With HSE, we obtain for a Ga–vacancy defect pair (GaHf–VO) in ordered Hf<sub>0.5</sub>Zr<sub>0.5</sub>O<sub>2</sub> (Pc, monoclinic) (polar orthorhombic phase, Hf and Zr in alternate (001) planes, charge 0, spin 1/2, on the O site with 2 Hf and 1 Zr at a mean 2.11 Å, about C1 symmetry, nucleus: O with 1 Ga at 2.06 Å, 2 Zr at 2.14 to 2.28 Å and 1 Hf at 2.21 Å, 2.06 Å from the atom with the most spin) (remark: this charge is never the stable one) an oxygen-17 hyperfine interaction tensor eigenvalue closest to zero of -38.6 MHz, a principal component of A(¹⁷O) with the second-largest magnitude of -38.7 MHz, a ¹⁷O A-tensor eigenvalue of largest magnitude of -57.3 MHz and a core contribution to the ¹⁷O Fermi contact term of 4.54 MHz.